Calculated properties

MnP-type NiSi (Pnma), (100) surface, 7.7 Å film by GGA-PBE => average DOS within approximately ±0.2 eV of the Fermi level 0.570 states/eV per atom
Pt-Cu compound PtCu5 (#12) by r²SCAN => average DOS within approximately ±0.2 eV of the Fermi level 0.302 states/eV per atom
In2SbBi (P4mm), sheet, 4 layers by rVV10 (remark: doubtful) => average DOS within approximately ±0.2 eV of the Fermi level 0.256 states/eV per atom
NaTl-type LiZn (Fd-3m), (111) surface, 3.5 Å film by GGA-PBE (remark: doubtful) => average DOS within approximately ±0.2 eV of the Fermi level 0.564 states/eV per atom
titanium molybdenum silicide (TiMoSi2) (#31), (100) facet, t_film = 7.9 Å by GGA-PBE => average DOS within approximately ±0.2 eV of the Fermi level 0.710 states/eV per atom
Li-Al compound Li9Al4 (#2), (110) facet, t_film = 13.0 Å by GGA-PBEsol => average DOS within approximately ±0.2 eV of the Fermi level 0.410 states/eV per atom
hafnium tungsten oxide (HfWO4) (#119), (100) facet, t_film = 4.0 Å by GGA-PBE => average DOS within approximately ±0.2 eV of the Fermi level 0.537 states/eV per atom
K2Au3 (Immm), (100) surface, 7.3 Å film by r²SCAN => average DOS within approximately ±0.2 eV of the Fermi level 0.318 states/eV per atom
ordered Ta0.5Nb0.5 (#65) by WC => average DOS within approximately ±0.2 eV of the Fermi level 1.386 states/eV per atom, Fermi velocity averaged over the Fermi surface 5.444 10⁵ m/s
SrPtIn2 (Cmcm), (001) surface, 8.0 Å film by GGA-PBE (remark: doubtful) => average DOS within approximately ±0.2 eV of the Fermi level 0.800 states/eV per atom
W2Mo5 (C2/m), (100) surface, 14.0 Å film by GGA-PBEsol => average DOS within approximately ±0.2 eV of the Fermi level 0.750 states/eV per atom
TiMoC (P3m1) by GGA-PBEsol => average DOS within approximately ±0.2 eV of the Fermi level 0.641 states/eV per atom, Fermi velocity averaged over the Fermi surface 2.003 10⁵ m/s
Cu-Al compound CuAl3 (#164) by rSCAN => average DOS within approximately ±0.2 eV of the Fermi level 0.308 states/eV per atom, Fermi velocity averaged over the Fermi surface 10.56 10⁵ m/s
Pt-Au-Sn compound PtAuSn8 (#21), (100) facet, t_film = 12.9 Å by r²SCAN (remark: doubtful: the cells may differ in a second way, such as a distortion that only some of them made, so their differences needn't come from the stated change) => average DOS within approximately ±0.2 eV of the Fermi level 0.423 states/eV per atom
LiBC5 (010) surface (#38), t_film = 3.8 Å by GGA-PBEsol => average DOS within approximately ±0.2 eV of the Fermi level 0.167 states/eV per atom
aluminum arsenide (AlAs), (11-20) film, ca. 9 Å thick, outermost arsenic exchanged for phosphorus by GGA-PBEsol => average DOS within approximately ±0.2 eV of the Fermi level 0.278 states/eV per atom